Calculated properties

PBEsol predicts that the (001) surface of Ti2BN (Cmcm, orthorhombic) (7.5 Å thick) has a work function Φ of 3.51 eV.

rev-vdW-DF2 gives the (010) surface of LaRuSi2 (P2_1/m, monoclinic) (8.2 Å thick) a work function Φ of 3.85 eV.